DFT results

Formula, System, Theory, Remark, "log10 γ (reaction probability per gas-phase collision with the surface, no blocking by the layer, 300 °C)"
*Al(CH3)3 decomposition to *Al(CH3)2 + *CH3 over the Al-terminated (110) facet of Al3Ti already covered by 15.0 F adatoms per nm², surface cell area 1.4 nm², harmonic transition-state theory on rev-vdW-DF2, this method missed its lab check on clean surfaces' barriers; the layer has a lower arrangement that the search missed; the saddle has no imaginary mode on a rigid slab; the surface itself rearranges; may include a further rebuilding of the surface; any barrier to entering the layer is left out; the saddle is mainly another motion than the bond's breaking, -5.0
N2H4* → NH2NH* + H* on Ru(0001) at a MeCp precoverage of 1.9 nm⁻², surface cell area 1.59 nm², harmonic transition-state theory on rev-vdW-DF2, this method missed its lab check on clean surfaces' barriers; any barrier to entering the layer is left out, 0.0
reaction Ti(CH3)Cl3* → Ti(CH3)Cl2* + Cl* on Al-terminated γ-TiAl(110) precovered with 8.8 Cl per nm², surface cell area 1.37 nm², harmonic transition-state theory on RPBE//rev-vdW-DF2, "the surface itself rearranges; counts from the reactant's rearranged layer; the top may be too high, as its layer is in a higher form than the reactant's; the search may have missed a lower arrangement of the layer; may include a further rebuilding of the surface; the layer is metastable; only an estimate, as no saddle converged; may be too fast, as any rise to the separated fragments isn't counted", -50.2
the reaction RhF6* → RhF5* + F* on Si-terminated MnP-type RhSi(011) (axes b < a < c) precovered with 7.6 Cl per nm², 1.58 nm² cell, harmonic transition-state theory on rev-vdW-DF2, "this method missed its lab check on clean surfaces' barriers; the layer rearranges into a higher form than its reference, and a lower one may exist; any barrier to entering the layer is left out; may be too fast, as any rise to the separated fragments isn't counted", 0.0
reaction Ni(iPr-amd)2* → Ni(CH3CH(CH3)NC(CH2)NCH(CH3)CH3)(iPr-amd)* + H* on Ni/Si-terminated NiSi(111) precovered with 1.3 N(CH3)2 per nm², "1.54 nm² cell, iPr-amd: N,N'-diisopropylacetamidinate", harmonic transition-state theory on r2SCAN+rVV10//rev-vdW-DF2, "the same calculation in rev-vdW-DF2 missed its lab check on clean surfaces' barriers; may be too fast, as any rise to the separated fragments isn't counted", 0.0
elementary step Rh(acac)3* → Rh(acac)2* + acac* on Rh(211) with 1.1 acac nm⁻² preadsorbed, "1.78 nm² cell, acac: acetylacetonate", harmonic transition-state theory on RPBE//rev-vdW-DF2, "any barrier to entering the layer is left out; DFT didn't follow the whole path; may be too fast, as any rise to the separated fragments isn't counted", -31.1
the reaction NbCl5* → NbCl4* + Cl* on Si-terminated NbSi2(10-12) precovered with 6.5 CH3 per nm², 1.53 nm² cell, harmonic transition-state theory on RPBE//rev-vdW-DF2, "the surface itself rearranges; the layer rearranges into a higher form than its reference, and a lower one may exist; may include a further rebuilding of the surface; getting through the layer probably has a higher barrier; may be too fast, as any rise to the separated fragments isn't counted", -34.0
the reaction Mo((CH3)3CN)2Cl2* → Mo(CH3C(CH2)(CH3)N)((CH3)3CN)Cl2* + H* on Mo(110) precovered with 2.3 (CH3)3CN per nm², 1.75 nm² cell, harmonic transition-state theory on optB88-vdW//rev-vdW-DF2, "the same calculation in rev-vdW-DF2 missed its lab check on clean surfaces' barriers; may be too fast, as any rise to the separated fragments isn't counted", 0.0